compound & symmetry & case & method & remark & surface energy σ [J/m^2] & expt. \\
\hline
beta-Si$_{3}$N$_{4}$ & P6$_{3}$/m, No. 176 & (0001) slab, 7.3 Å thick film & PBE+D3(BJ) & doubtful: it includes the strain energy of another functional's geometry & 3.06 & Si3N4 (phase not stated): mean surface energy = 1.8 J/m² (powder, clean, not oxidised) \\
CoNi$_{3}$ & I4/mmm, No. 139 & (100) slab, 5.2 Å thick film & GGA-PBEsol & - & 2.73 & - \\
HfSiO$_{4}$ & Cmmm, No. 65 & (010) slab, 13.1 Å thick film & GGA-PBE & - & 1.13 & - \\
BaSiN$_{2}$ & Cmce, No. 64 & (001) slab, 3.8 Å thick film & GGA-PBEsol & - & 1.29 & - \\
In & I4/mmm, No. 139 & (110) slab, 4.9 Å thick film & GGA-PBE & - & 0.41 & In (I4/mmm): mean surface energy = 0.63 J/m² (generally measured just below the melting point) \\
InGaS3 & Cm & (010) surface, 3.8 Å film & GGA-PBEsol & doubtful: it includes the strain energy of another functional's geometry & 0.35 & - \\
InGaSb$_{2}$ & Pmn2$_{1}$, No. 31 & (100) slab, 8.9 Å thick film & r²SCAN & - & 0.47 & - \\
CrGeTe$_{2}$ & Pnnm, No. 58 & (100) slab, 6.8 Å thick film & PET-OMat-S (machine-learned potential) & - & 0.25 & - \\